Simulation summary

| Crystal | System | Functional | Remark | Result |
|---|---|---|---|---|
| indium zinc oxide (amorphous, 1 In per 3 Zn) | O atom (of a hydroxyl; neighbours Zn at 1.97 Å (which has 4 O), Zn at 2.07 Å (4 O), Zn at 2.15 Å (4 O); H at 1.006 Å; 1.01 Å from the defect) at interstitial H (charge +1; as a hydroxyl; nearest metals Zn at 2.4 Å, Zn at 2.5 Å, Zn at 2.6 Å, In at 2.7 Å and Zn at 2.8 Å), 1 eV broadening, energy scale calibrated to ZnO's measured peak | r2SCAN with half a core hole | not checked against measurements; a learned potential made the glass; includes a lasting rearrangement of the glass | peak cross-section of the O K-edge absorption (the only peak) 1.49 Mb |
| amorphous 1:3:2 indium-gallium-zinc oxide | O atom (neighbours Ga at 1.85 Å (which has 4 O), Ga at 1.89 Å (4 O), Zn at 1.98 Å (4 O)), defect-free, quenched sample 1, 1 eV broadening, energy scale calibrated to ZnO's measured peak | LAK with a full core hole on r2SCAN geometries | not checked against measurements; a learned potential made the glass | peak cross-section of the O K-edge absorption (1st of 3 peaks) 1.44 Mb; peak cross-section of the O K-edge absorption (2nd of 3 peaks) 0.53 Mb; peak cross-section of the O K-edge absorption (3rd of 3 peaks) 0.36 Mb |
| amorphous InGaZnO4 of low density (5.24 g/cm³) | O atom (neighbours Ga at 1.92 Å (which has 4 O), Ga at 1.94 Å (4 O), Zn at 2.00 Å (3 O), Zn at 2.34 Å (4 O); 2.68 Å from the defect) at an O vacancy (charge 0; the missing O was bonded to 2 In and 2 Zn; nearest metals In at 1.7 Å, Zn at 1.9 Å, In at 2.1 Å, Zn at 2.1 Å and Ga at 3.4 Å), 1 eV broadening, energy scale calibrated to ZnO's measured peak | LAK with a full core hole on r2SCAN geometries | not checked against measurements; a learned potential made the glass | peak cross-section of the O K-edge absorption (1st of 2 peaks) 1.37 Mb; peak cross-section of the O K-edge absorption (2nd of 2 peaks) 0.56 Mb |
| Ga$_2$O$_3$ in the amorphous phase | O atom (neighbours Ga at 1.97 Å (which has 4 O), Ga at 2.00 Å (5 O), Ga at 2.03 Å (5 O), Ga at 2.24 Å (5 O)), defect-free, quenched sample 2, 1 eV broadening, energy scale calibrated to ZnO's measured peak | r2SCAN with half a core hole | not checked against measurements; a learned potential made the glass | peak cross-section of the O K-edge absorption (1st of 3 peaks) 1.55 Mb; peak cross-section of the O K-edge absorption (2nd of 3 peaks) 0.78 Mb; peak cross-section of the O K-edge absorption (3rd of 3 peaks) 0.99 Mb |
| amorphous 3:1:1 indium-gallium-zinc oxide | O atom (neighbours Ga at 1.92 Å (which has 4 O), Zn at 1.99 Å (4 O), In at 2.15 Å (5 O), In at 2.48 Å (6 O); 2.55 Å from the defect) at an O vacancy (charge 0; the missing O was bonded to 2 In, 1 Ga and 1 Zn; nearest metals In at 1.4 Å, Ga at 1.7 Å, Zn at 2.5 Å, In at 2.5 Å and In at 3.7 Å), 1 eV broadening, energy scale calibrated to ZnO's measured peak | r2SCAN with a full core hole | not checked against measurements; a learned potential made the glass | peak cross-section of the O K-edge absorption (1st of 3 peaks) 1.19 Mb; peak cross-section of the O K-edge absorption (2nd of 3 peaks) 0.80 Mb; peak cross-section of the O K-edge absorption (3rd of 3 peaks) 0.45 Mb |
| indium gallium oxide (amorphous, 3 In per 1 Ga) | O atom (neighbours In at 2.11 Å (which has 5 O), In at 2.11 Å (6 O), In at 2.22 Å (6 O)), defect-free, quenched sample 4, 1 eV broadening, energy scale calibrated to ZnO's measured peak | LAK with a full core hole on r2SCAN geometries | not checked against measurements; a learned potential made the glass | peak cross-section of the O K-edge absorption (1st of 2 peaks) 1.11 Mb; peak cross-section of the O K-edge absorption (2nd of 2 peaks) 0.66 Mb |
| indium gallium oxide (amorphous, 1 In per 1 Ga) | O atom (neighbours Ga at 1.95 Å (which has 3 O), In at 2.23 Å (6 O), In at 2.23 Å (6 O), In at 2.37 Å (6 O); 2.6 Å from the defect) at an O vacancy (charge 0; the missing O was bonded to 1 In and 2 Ga; nearest metals Ga at 1.7 Å, Ga at 1.7 Å, In at 2.5 Å, In at 2.9 Å and Ga at 3.2 Å), 1 eV broadening, energy scale calibrated to ZnO's measured peak | r2SCAN with a full core hole | not checked against measurements; a learned potential made the glass | peak cross-section of the O K-edge absorption (1st of 2 peaks) 1.31 Mb; peak cross-section of the O K-edge absorption (2nd of 2 peaks) 0.74 Mb |
| amorphous In-Ga-Zn oxide (In:Ga:Zn = 1:1:2) | O atom (neighbours Ga at 1.84 Å (which has 5 O), Zn at 1.96 Å (4 O), In at 2.09 Å (6 O)), defect-free, quenched sample 1, 1 eV broadening, energy scale calibrated to ZnO's measured peak | r2SCAN with half a core hole | not checked against measurements; a learned potential made the glass | peak cross-section of the O K-edge absorption (1st of 2 peaks) 1.18 Mb; peak cross-section of the O K-edge absorption (2nd of 2 peaks) 1.13 Mb |
| amorphous 5:1:6 indium-gallium-zinc oxide | O atom (neighbours Zn at 1.91 Å (which has 4 O), In at 2.15 Å (5 O), In at 2.35 Å (6 O), In at 2.43 Å (6 O); 2.79 Å from the defect) at an O vacancy (charge +2; the missing O was bonded to 2 In and 2 Zn; nearest metals Zn at 1.9 Å, In at 2.2 Å, In at 2.3 Å, Zn at 2.6 Å and Ga at 3.2 Å), 1 eV broadening, energy scale calibrated to ZnO's measured peak | r2SCAN with half a core hole | not checked against measurements; a learned potential made the glass | peak cross-section of the O K-edge absorption (1st of 4 peaks) 1.13 Mb; peak cross-section of the O K-edge absorption (2nd of 4 peaks) 0.82 Mb; peak cross-section of the O K-edge absorption (3rd of 4 peaks) 0.86 Mb; peak cross-section of the O K-edge absorption (4th of 4 peaks) 0.43 Mb |
| amorphous 2:1:1 indium-gallium-zinc oxide | O atom (neighbours Zn at 1.98 Å (which has 5 O), In at 2.02 Å (5 O), In at 2.15 Å (6 O); 3.02 Å from the defect) at an O vacancy (charge 0; the missing O was bonded to 2 In and 1 Ga; nearest metals Ga at 1.6 Å, In at 1.9 Å, In at 2.6 Å, Zn at 2.7 Å and Zn at 2.9 Å), 1 eV broadening, energy scale calibrated to ZnO's measured peak | r2SCAN with half a core hole | not checked against measurements; a learned potential made the glass | peak cross-section of the O K-edge absorption (1st of 3 peaks) 0.98 Mb; peak cross-section of the O K-edge absorption (2nd of 3 peaks) 0.68 Mb; peak cross-section of the O K-edge absorption (3rd of 3 peaks) 0.80 Mb |
| amorphous 5:1:3 indium-gallium-zinc oxide | O atom (of a hydroxyl; neighbours Zn at 2.03 Å (which has 4 O), Zn at 2.08 Å (4 O), In at 2.28 Å (6 O); H at 0.996 Å; 1.0 Å from the defect) at interstitial H (charge +1; as a hydroxyl; nearest metals Zn at 2.3 Å, Zn at 2.6 Å, In at 2.6 Å, In at 2.6 Å and Ga at 2.8 Å), 1 eV broadening, energy scale calibrated to ZnO's measured peak | LAK with a full core hole on r2SCAN geometries | not checked against measurements; a learned potential made the glass | peak cross-section of the O K-edge absorption (the only peak) 1.87 Mb |
| amorphous 3:1:2 indium-gallium-zinc oxide | O atom (neighbours Ga at 1.82 Å (which has 4 O), In at 2.11 Å (5 O), Zn at 2.18 Å (4 O), In at 2.22 Å (6 O); 1.58 Å from the defect) at an O vacancy (charge +2; the missing O was bonded to 1 In, 2 Ga and 1 Zn; nearest metals Zn at 2.0 Å, In at 2.1 Å, Ga at 2.2 Å, Ga at 2.3 Å and In at 3.7 Å), 1 eV broadening, energy scale calibrated to ZnO's measured peak | r2SCAN with a full core hole | not checked against measurements; a learned potential made the glass; includes a lasting rearrangement of the glass | peak cross-section of the O K-edge absorption (1st of 2 peaks) 1.08 Mb; peak cross-section of the O K-edge absorption (2nd of 2 peaks) 0.80 Mb |
| amorphous In-Ga-Zn oxide (In:Ga:Zn = 10:1:1) | O atom (neighbours Zn at 1.97 Å (which has 4 O), In at 2.13 Å (6 O), Ga at 2.15 Å (5 O), In at 2.21 Å (5 O)), defect-free, quenched sample 2, 1 eV broadening, energy scale calibrated to ZnO's measured peak | r2SCAN with half a core hole | not checked against measurements; a learned potential made the glass | peak cross-section of the O K-edge absorption (1st of 3 peaks) 1.16 Mb; peak cross-section of the O K-edge absorption (2nd of 3 peaks) 1.00 Mb; peak cross-section of the O K-edge absorption (3rd of 3 peaks) 0.87 Mb |
| amorphous 2:1:2 indium-gallium-zinc oxide | O atom (neighbours Zn at 2.00 Å (which has 4 O), In at 2.13 Å (6 O), In at 2.13 Å (6 O), In at 2.61 Å (6 O)), defect-free, quenched sample 3, 1 eV broadening, energy scale calibrated to ZnO's measured peak | LAK with a full core hole on r2SCAN geometries | not checked against measurements; a learned potential made the glass | peak cross-section of the O K-edge absorption (1st of 3 peaks) 1.15 Mb; peak cross-section of the O K-edge absorption (2nd of 3 peaks) 0.77 Mb; peak cross-section of the O K-edge absorption (3rd of 3 peaks) 0.67 Mb |
| amorphous 4:2:3 indium-gallium-zinc oxide | O atom (neighbours In at 2.03 Å (which has 6 O), In at 2.07 Å (5 O), In at 2.08 Å (5 O)), defect-free, quenched sample 1, 1 eV broadening, energy scale calibrated to ZnO's measured peak | LAK with a full core hole on r2SCAN geometries | not checked against measurements; a learned potential made the glass | peak cross-section of the O K-edge absorption (1st of 3 peaks) 0.98 Mb; peak cross-section of the O K-edge absorption (2nd of 3 peaks) 0.63 Mb; peak cross-section of the O K-edge absorption (3rd of 3 peaks) 0.66 Mb |
| amorphous In-Ga-Zn oxide (In:Ga:Zn = 1:2:1) | O atom (neighbours Ga at 1.83 Å (which has 4 O), In at 2.06 Å (5 O), Zn at 2.19 Å (5 O)), defect-free, quenched sample 2, 1 eV broadening, energy scale calibrated to ZnO's measured peak | r2SCAN with a full core hole | not checked against measurements; a learned potential made the glass | peak cross-section of the O K-edge absorption (1st of 4 peaks) 0.94 Mb; peak cross-section of the O K-edge absorption (2nd of 4 peaks) 0.83 Mb; peak cross-section of the O K-edge absorption (3rd of 4 peaks) 0.66 Mb; peak cross-section of the O K-edge absorption (4th of 4 peaks) 0.44 Mb |
| amorphous 1:3:6 indium-gallium-zinc oxide | O atom (neighbours Ga at 1.85 Å (which has 4 O), Zn at 1.93 Å (4 O), Zn at 1.99 Å (4 O), Zn at 2.13 Å (4 O)), defect-free, quenched sample 4, 1 eV broadening, energy scale calibrated to ZnO's measured peak | r2SCAN with half a core hole | not checked against measurements; a learned potential made the glass | peak cross-section of the O K-edge absorption (1st of 2 peaks) 1.14 Mb; peak cross-section of the O K-edge absorption (2nd of 2 peaks) 1.45 Mb |